Simulation summary

When monoclinic Ca₂Nb₂O₇ (calcium niobium oxide) [No. 9] is calculated with r²SCAN, the maximum longitudinal piezoelectric stress coefficient is 5.40 C/m2, the d33,max is 32.2 pC/N, the largest g33 over all crystal orientations is 28.7 mV m/N, the maximum shear-mode piezoelectric charge coefficient is 57.7 pC/N, the dh is 7.7 pC/N and the largest squared coupling factor of the longitudinal thickness mode is 10.8 %.
When monoclinic NiMgP₂O₇ [No. 9] is calculated with r2SCAN+U, the maximum longitudinal piezoelectric stress coefficient is 1.01 C/m2, the dh is 1.9 pC/N and the maximum effective transverse piezoelectric coefficient e31,f is 2.02 C/m2.